DFT results

At the SevenNet-l3i5 (machine-learned potential) level, Cr3Ru in Immm shows a bulk modulus of 203 GPa.
According to N12, In3Al4SbAs6 in Cm has a volume of 25.3 Å³/atom.
At the SevenNet-0 (machine-learned potential) level, Al2InAs2Sb in #156 shows a shear modulus (Hill average) of 20.50 GPa, a Young's modulus (Hill average) of 54.52 GPa, an elastic constant C11 of 82.99 GPa, an elastic constant C12 of 39.42 GPa, an elastic constant C13 of 36.32 GPa and an elastic constant C33 of 90.33 GPa.
According to PET-OMAD-S+D3(BJ) (machine-learned potential), AlLaSb2S6 in #160 (remark: without LO-TO splitting) has a top optical phonon of 364 cm-1.